DFT results

| Compound | Symmetry | Case | Functional | Remark | Result |
|---|---|---|---|---|---|
| Ga2AlNAs2 | P3m1 | - | r2SCAN | without LO-TO splitting | highest optical phonon frequency at Γ 571 1/cm |
| tetragonal ReCoNiAl | P4mm, tetragonal | in the unit cell of FeCoNiAl | PBEsol | - | DOS within ~0.2 eV of EF 1.038 states/eV per atom; ⟨vF⟩ 2.444 10⁵ m/s; near-EF spin polarization -3.44 %; largest local spin magnetic moment μ_spin 0.312 μB |